Calculated properties

crystal; symmetry; system; theory; remark; result
adsorbed CH3 on the N/Ti-terminated (100) surface of TiN; -; periodic surface cell of 1.07 square nanometres; rev-vdW-DF2; "the surface itself rearranges; a forced packing, past saturation"; "work function at a coverage of 11.2 per nm² 5.09 eV; layer-averaged Bader charge of the adsorbates at a surface density of 11.2 nm⁻² -0.40 e; work function at a coverage of 12.1 per nm² 4.17 eV; layer-averaged Bader charge of the adsorbates at a surface density of 12.1 nm⁻² -0.17 e"
IrSi; Pnma; Si interstitial (Si(i)); DFT-r2SCAN; "this method missed its lab check on diffusion in compounds; the perfect crystal would probably distort at 0 K; a lower path may exist; the crystal distorts easily, so it may depend on the cell"; E_m (∥ a) 1.33 eV
2-atom iridium cluster on the (111) surface of iridium; -; putative global minimum, unreacted with the surface; RPBE; the same calculation in r2SCAN+rVV10 missed its lab check; "E_b/n relative to isolated adatoms (positive = attractive) 0.34 eV; energy to remove one atom from the cluster as an isolated adatom 0.67 eV; energy per atom relative to the bulk metal 1.47 eV; E_bind per atom, free-atom reference (positive = stable) 5.06 eV"
RuAl; Pm-3m; free-standing 1.12 nm thick (111) film, 13 atomic layers, Al-terminated on both sides, ordered N adlayer of 6.5 atoms/nm² on the top surface, T = 300 K, transport along [10-1]; RPBE on rescaled r2SCAN geometries; not checked against measurements; "ballistic-limit G/W (chemical potential shift Δμ = -0.2 eV) 10.7 G₀/nm; ballistic-limit G/W (chemical potential shift Δμ = -0.1 eV) 9.29 G₀/nm; ballistic-limit G/W (chemical potential shift Δμ = +0.1 eV) 7.54 G₀/nm; ballistic-limit G/W (chemical potential shift Δμ = +0.2 eV) 6.06 G₀/nm"